{"compound": "Ti2Mn2GaC3", "space_group": "P63/mmc", "system": "(10-10) surface", "method": "DFT-r2SCAN", "γ_surf [J/m²]": 1.9}
{"compound": "TaVS6", "space_group": "Pm", "system": "(201) face", "method": "DFT-r2SCAN", "remark": "perhaps lowered by a distortion", "γ_surf [J/m²]": 0.1}